Computed values

[PBEsol] OH/H-terminated Si(100)-(2×1) (one of each per dimer, all OH on the same side of the dimer row), band of the bend of OH bonded to Hf and Si (one mode per cell) at the reacting site after the step O-H* + HfCl4 → O-HfCl3* + HCl, 1.2 nm² cell (remark: the product may have lower forms): harmonic wavenumber = 1018 cm-1
[rev-vdW-DF2] hydroxylated α-Al2O3(0001) surface with 15.3 bridging OH groups per nm², band of the bend of OH bonded to two Al (the 2nd highest in wavenumber of 3 such; 2 modes per cell) at the reacting site before the step O-H* + SiMe3(NMe2) → O-SiMe3* + HNMe2, 1.4 nm² cell (remark: such values missed their lab check in r2SCAN+rVV10; less sure, as it couples to atoms that were held): harmonic wavenumber (intensity-weighted mean) = 791 cm-1
[rev-vdW-DF2] uncovered (0001) face of ruthenium, band of the Ru-N stretch of NH2 bonded to N and Ru (mixed with the skeletal bend at NH bonded to N and two Ru; one mode per cell) at the reacting site after the step N2H4 → NHNH2* + H* (N2H4 dissociates at a bond to H), 1.0 nm² cell (remark: such values missed their lab check in r2SCAN+rVV10; the product may have lower forms): harmonic wavenumber = 408 cm-1
[ωB97X-D3(BJ)] gaseous SbHF2⁺, doublet, rearranged, cation of: difluorohydridoantimony: harmonic wavenumber (mode 1 of 6 in ascending order) = 128 cm-1, harmonic wavenumber (mode 2 of 6 in ascending order) = 216 cm-1, harmonic wavenumber (mode 3 of 6 in ascending order) = 263 cm-1, harmonic wavenumber (mode 4 of 6 in ascending order) = 520 cm-1, harmonic wavenumber (mode 5 of 6 in ascending order) = 705 cm-1, harmonic wavenumber (mode 6 of 6 in ascending order) = 3859 cm-1
[r2SCAN] zinc-blende SiGe [F-43m], interstitial B, an ordered alloy, charge -1, Cs symmetry, local vibrational mode: the 5th highest of 5 found about its light atoms, in a phonon gap (remark: its lab check passed, but had no case like this; the defect has a further local mode, which wasn't calculated; may depend on the cell's size and k-points): harmonic wavenumber = 270 cm-1, harmonic wavenumber (¹⁰B in place of ¹¹B at the defect's B) = 272 cm-1, harmonic wavenumber (³⁰Si in place of ²⁸Si at a Si 2.06 Å from the defect's B) = 267 cm-1
[RPBE at r2SCAN's lattice] 4H-SiC [P63mc], Ga on Si's site next to interstitial C, 4H polytype, charge -1, Cs symmetry, local vibrational mode: the 2nd highest of 2, in a phonon gap (remark: its lab check passed, but had no case like this): harmonic wavenumber = 643 cm-1
[r2SCAN] monoclinic zirconium(IV) oxide [P21/c, monoclinic], N in an interstitial position (N_i), charge +2, C1 symmetry, local vibrational mode: the highest of 2 (remark: its lab check passed, but had no case like this): harmonic wavenumber = 1102 cm-1, harmonic wavenumber (¹⁵N in place of ¹⁴N at the defect's N) = 1079 cm-1
[PBEsol] amorphous SiO2 with 4.1 OH per nm², band of the bend of OH bonded to Si (mixed with the Si-O stretch of OH bonded to Si; motion of the slab's own bonds; the higher in wavenumber of 2 such; one mode per cell) at the reacting site before the step O-H* + Si(nPr)Cl3 → O-Si(nPr)Cl2* + HCl, 1.5 nm² cell (remark: such values missed their lab check in r2SCAN+rVV10; one small patch, and a learned potential made the glass; less sure, as it couples to atoms that were held): harmonic wavenumber = 852 cm-1
[RPBE at r2SCAN's lattice] monoclinic HfO2 [P21/c], N on O's site, charge +4, at a 3-fold site of O, C1 symmetry, local vibrational mode: the 2nd highest of 2, an asymmetric O-N-O stretch (remark: its lab check passed, but had no case like this): harmonic wavenumber = 907 cm-1
[rev-vdW-DF2] OH/H-terminated Ge(100)-(2×1) (one of each per dimer, all OH on the same side of the dimer row), band of the torsion of OH bonded to Ge (one mode per cell) at the reacting site after the step O-H* + Hf(NMe2)4 → O-Hf(NMe2)3* + HNMe2, 1.3 nm² cell (remark: the product may have lower forms): harmonic wavenumber = 744 cm-1
[PBEsol at r2SCAN's lattice] zinc-blende AlAs [F-43m], O on As's site next to interstitial H, charge 0, Cs symmetry, local vibrational mode: the 2nd highest of 10 found about its light atoms, a bend or wag of H across its bonds to Al and Al (remark: further local modes may be missing): harmonic wavenumber (64-site cell, one k-point) = 695 cm-1
[RPBE at r2SCAN's lattice] β-trisilicon tetranitride, C in an interstitial position (C_i), charge +3, Cs symmetry, local vibrational mode: the 3rd highest of 3, in a phonon gap (remark: its lab check passed, but had no case like this; may lie within the host's longitudinal optical band): harmonic wavenumber = 748 cm-1